DFT results

RPBE predicts that a regular Zr-O bond near the interface of amorphous ZrO2 on amorphous SiO2 (2.1 Å into the amorphous ZrO2 from interface 1, total charge 0, reaction: Zr-O + H2O → Zr-OH + H-O) (remark: one path at one site in one model; the bonds that change differ from those named; an end point may not be fully relaxed; may include a change elsewhere in the stack; the path dips below its end; not checked against measurements) has an EFS relative to neutral site + H₂O(g) of 1.28 eV.

DFT-LDA predicts that perovskite BaSnO3 ((001) film at -2% biaxial strain, space group I4/mcm, pseudocubic axes a ≤ b) (remark: the same calculation in r2SCAN+rVV10 missed its lab check; r2SCAN+rVV10 missed a lab check of how strain shifts anatase's soft mode) has an ω_soft (E ∥ a) of 142 1/cm, a soft-mode frequency along the b axis of 142 1/cm, a wavenumber of the soft transverse optical phonon polarised along c of 149 1/cm, a soft-mode share of the a-axis lattice permittivity of 0.25, a proportion of the ionic dielectric response along b arising from the soft phonon of 0.25 and a soft-mode dielectric strength normalised to the sum over all polar phonons (E ∥ c) of 0.14.

DFT (r2SCAN) gives Co at the coincidence interface of Cu(111) with bcc Ta(110) (solute coverage 1 atom per 0.78 nm², 14:10 coincidence cell, 10.2° rotation, Ta strained 3.1% and -2.7%) (remark: not checked against measurements; an idealized interface, with no sites tried inside the Ta; the conductor would break within itself first) an energy change on moving the solute from a substitutional site in bulk copper to the tantalum fracture surface (negative if bound) of -0.26 eV.

DFT (r2SCAN) gives the Ta_Si defect in 4H-SiC [P6₃mc] (at the k site of Si, total magnetic moment 0 μ_B for q = +1 and 1 μ_B for q = 0) (remark: such values missed their lab check) a luminescence band width at 0 K for capture of a hole by the defect with charge 0 of 0.32 eV.

r2SCAN+rVV10 gives WF₆ on amorphous Si₂N₂O with NH₂, OH and NH surface densities of 1.7, 3.4 and 3.4 nm⁻² (molecular adsorbate, areal density 0.85 nm⁻²) (remark: one small patch, and a learned potential made the glass; the surface is metastable, as it has a lower form; a bond of the surface opens) a net Bader charge of the adsorbate of -0.44 e and a ΔE_vac on adsorption of 1.12 eV.

scalar-relativistic MP2 gives an isolated Al⁰–Bi⁰ atom pair (lowest-lying state found, classical elastic scattering, repulsive part of the interaction, vs. relative kinetic energy) (remark: not checked against measurements) a diffusion cross section at 100 eV of 4.24 Å², a diffusion cross section at 300 eV of 2.60 Å² and a diffusion cross section at 1000 eV of 1.37 Å².

ωB97M-V//ωB97X-D3(BJ) gives the gas-phase dissociation BMeCl2 → BCl2 + CH3 (remark: not checked against measurements) an energy required to break the bond at T = 0 K of 4.61 eV.

DFT (PBEsol) predicts that an ordered alloy with boron at a site fraction x = 1/8 on the silicon sublattice of Si [Fd3̄m] (Si₇B (P4̄3m), uncharged cell, stretched in the [111] direction with all other strains free to relax) has a tensile stress (true) at 15% extension of 20.8 GPa, a tensile stress (true) at 17.5% extension of 22.8 GPa, a tensile stress (true) at 19.2% extension of 23.2 GPa, a tensile stress (true) at 20% extension of 23.1 GPa and a tensile stress (true) at 21.2% extension of 22.5 GPa.

r2SCAN+rVV10 predicts that a freestanding (100)-oriented HfO₂ thin film 6 cation layers thick, cut from the ferroelectric orthorhombic Pca2_1 phase (polar axis c, 1×2 cell, bare, doped with 2 Gd for Hf and 1 O vacancy per 51 Å² cell, dopants in the middle layers) (remark: not checked against measurements; the doped film is only metastable) has an average ECN of Gd of 5.95, an average nearest-neighbor bond length of Gd of 2.255 Å, a mean Gd Bader charge of 2.08 e, a shortest Gd–Gd distance of 3.66 Å, a distance from the O vacancy to the nearest Gd atom of 2.09 Å and a mean per-bond change in bond vector at large distances from the dopants of 0.12 Å.

RPBE gives a Ti monomer on Ir(111) (unreacted adsorbed state) (remark: the same calculation in r2SCAN+rVV10 missed its lab check) an adatom adsorption energy vs. free atom, sign chosen so that positive means bound of 6.09 eV.

r2SCAN+rVV10 predicts that a free-standing (110) film of 7 cation layers cut from tetragonal (P42/nmc) ZrO2 (indexed on a 3.6 × 3.6 × 5.2 Å cell, bare) (remark: not checked against measurements; it may have no barrier to the lower form; only metastable; the k-mesh can miss a band edge) has an ionization energy averaged over both surfaces of 7.43 eV, an Eea averaged over the two sides of 3.79 eV and a theoretical band gap (counting any surface states) of 3.65 eV.

hybrid DFT (HSE06) predicts that an adsorbed H adatom on a free-standing pentagonal PdS₂ sheet one layer thick (remark: a hybrid suits the metal reservoir poorly; not checked against measurements) has an uncharged-defect formation energy (μ from H₂ gas) of 1.05 eV.

CCSD(T)//ωB97X-D3(BJ) gives the gas-phase dissociative electron attachment e⁻ + SiH2(iBu) → SiH2⁻ + iBu (remark: not checked against measurements) a thermodynamic threshold (T = 0 K) of 1.55 eV.

transition-state theory on optB88-vdW//r2SCAN+rVV10 gives RuO4 adsorbed on a full inhibitor layer of hexafluoroacetylacetone (enol) (bound by Hhfac → C5HO2F6* + ½ H2; 2.7 per nm²), less one molecule per cell, on bare Cu(111) slab (1.48 nm² periodic slab, gas held at 10 Pa) (remark: not checked against measurements; with estimated vibrations) a log10(equilibrium coverage) of the molecularly adsorbed species at 250 °C, as a fraction of sites and with reactions neglected of 0.0.

r2SCAN-D4//ωB97X-D3(BJ) predicts that gaseous Ir(CO)(PF3) (name: carbonyl(trifluorophosphine)iridium) (remark: not checked against measurements; includes a large, rough spin-orbit shift) has an IE_ad of 8.05 eV and an EA (vertical) of 1.36 eV.

scalar-relativistic MP2 gives an isolated pair of neutral Os and Pt atoms (lowest electronic state found, relative to the separate atoms) (remark: not checked against measurements; lacks spin-orbit coupling, which matters here; less sure, as one determinant describes the pair poorly) a pair interaction energy at an interatomic distance of 2 Å of -2.491 eV and a pair interaction energy at an interatomic distance of 2.2 Å of -3.113 eV.